Simulation summary

With GGA-PBEsol, we obtain for AuV6(10-10) surface (space group R-3) (9.7 Å film) a DOS within ~0.2 eV of EF of 1.179 states/eV per atom.
Calculations on At3In (space group C2/m) with PET-MAD-S 1.6+D3(BJ) (machine-learned potential) yield a lowest zone-center optical phonon frequency (negative if imaginary) of 27.94 cm^-1.
With LDA, we obtain for a 2D sheet of O6ReW (space group Amm2) (1 layer) (remark: doubtful) a work function φ of 6.1 eV.
With HSE, we obtain for Cd substituting for Hg in HgZn2S3 (space group Pmm2) (12.5% Cd) a computed largest gap near EF of 2.000 eV and a computed energy gap between occupied and unoccupied states of 2.000 eV.
With r²SCAN, we obtain for GaNiRuV(100) surface (space group I-4m2) (7.6 Å film) a mean nearest-neighbour distance of 2.427 angstrom, a film thickness (nucleus to nucleus) of 6.206 angstrom and a minimum atomic pair distance r_min of 2.316 angstrom.
With HSE, we obtain for AuNiZn3(010) surface (space group P21/m) (3.7 Å film) a computed energy gap of 0.0 eV.
Calculations on PtS2Te3Y6 (space group C2/m) with r²SCAN yield an a-axis length of 7.208 angstrom, a cell parameter along the b axis of 12.48 angstrom and a c lattice constant of 7.398 angstrom.
With PET-OMat-S (machine-learned potential), we obtain for a neutral S antisite on the B site (S_B) in BCuSSe (space group I212121) (32-atom cell, from the pure elements) a formation enthalpy of 2.8 eV.